Computed values

We ran HSE06 on near-interface V_Ge in a SiO2/Si0.5Ge0.5(001) stack (Si0.5Ge0.5 strained to the Si lattice) (2.0 Å into the Si0.5Ge0.5 from interface 2, at a site bonded to 1 Ge + 3 Si) (remark: one site in one model; one charge is only metastable; the defect moves or rebonds away from this site; includes a wider rearrangement of the stack; its rebonding leaves an atom further out short of a bond; not converged with the cell's size; this method missed its lab check) and found that its transition level above valence band of Si0.5Ge0.5 (0/-3) is 0.84 eV, its transition level below conduction band of Si0.5Ge0.5 (0/-3) is -0.10 eV, its transition level above valence band of amorphous SiO2 (0/-3) is 5.52 eV and its transition level below conduction band of amorphous SiO2 (0/-3) is 1.96 eV.
We ran r2SCAN on oxygen vacancy near the a-La2O3/a-HfO2 interface (5.7 Å into the amorphous La2O3 from interface 1, at a site bonded to 4 La, Fermi level at the VBM of amorphous La2O3, against O2 molecules) (remark: one site in one model; the defect moves or rebonds away from this site; not converged with the cell's size; a lower structure may be missing; not checked against measurements) and found that its formation energy (charge +2) is -0.43 eV.